| crystal | system | method | in-plane transverse strain [%] |
|---|---|---|---|
| Ge2SeTe | nanosheet, uniaxially strained by +1.5% along a shortest lattice vector | PBEsol | -0.996 |
| chromium(III) oxide chloride (CrOCl) | nanosheet, uniaxially strained in-plane by +1%, normal to a shortest lattice vector | r²SCAN | -0.162 |
| HfZrTi2Se8 | sheet, +1% uniaxial strain in its plane, at right angles to a shortest lattice vector | HSE06 | -0.186 |
| MoS2Se2Ta | nanosheet, uniaxially strained by +2% along a shortest lattice vector | r²SCAN | -0.544 |